First-principles data

Sc-for-W substitution in a freestanding 2H-phase WS2 monolayer | HSE06 hybrid DFT (remark: such values missed their lab check) | transition level above valence band (+1/0) -0.04 eV | transition level below conduction band (+1/0) 2.40 eV | transition level relative to the vacuum level (+1/0) -6.16 eV | transition level above valence band (0/-1) 0.99 eV | transition level below conduction band (0/-1) 1.37 eV | transition level relative to the vacuum level (0/-1) -5.12 eV